Computed values

With DFT-HSE06, we obtain for tetragonal Mg2Y2ZnAu3 (space group I4mm, No. 107) a lowest Γ-point phonon frequency excluding acoustic modes (imaginary reported as negative) of 44.72 cm⁻¹.
With vdW-DF-cx, we obtain for tetragonal Y3ScIr4 (space group P4/mmm, No. 123) a volume of 18.5 A^3/atom.